DFT results

IrSiTe (space group No. 61) by r2SCAN+rVV10 => net magnetic moment μ 0.00 μ_B/atom